Simulation summary

According to PET-OMAD-S (machine-learned potential), beryllium telluride (BeTe) (Fm-3m) has a mean atomic volume of 18.6 Å³ per atom. At the PBE+D3(BJ) level, In3GaTeSe3 (P3m1) (at 2 GPa) shows a mean atomic volume of 27.8 Å³ per atom.